First-principles data

Formula	System	Method	Remark	Initial-state Zn 1s binding-energy shift (relative to its element's mean in the defect-free film) [eV]	Initial-state Zn 1s binding-energy shift (relative to the same atom without the defect) [eV]
a-Ga-Zn-O (cation ratio Ga:Zn = 1:5)	Zn atom (bonded to 4 O; to 5 O without the defect; 2.44 Å from the defect) at an O vacancy (charge +2; the missing O was bonded to 4 Zn; nearest metals Zn at 1.9 Å, Zn at 2.0 Å, Zn at 2.3 Å, Zn at 2.4 Å and Ga at 2.9 Å)	r2SCAN	not checked against measurements; a learned potential made the glass; without the cell's charged background, about 0.2 eV higher per unit of positive charge; with the core hole its sign may differ	0.09	0.21